| crystal | space group | system | method | remark | maximum atomic magnetic moment [μ_B] |
|---|---|---|---|---|---|
| TaN | No. 187 | isolated 0.72 nm thick (0001) slab, 5 atomic layers, Ta-terminated on both sides, ordered F adlayer of 6.7 atoms/nm² on the top surface | PBEsol on rescaled r2SCAN geometries | functionals differ widely on its moments | 0.00 |